Crystal, Case, Theory, Remark, Average distance from As to its nearest neighbors [Å], As offset from the regular lattice position [Å], Average nearest-neighbor distance of the replaced atom in the undoped crystal [Å]
diamond (Fd-3m) with As_C defects at a concentration of 2.8×10²¹ cm⁻³ (site fraction 1.56%), "neutral impurities periodically arranged on sites of -43m symmetry, cell dimensions from r2SCAN for the undoped crystal", r2SCAN meta-GGA, not checked against measurements, 1.764, 0.00, 1.541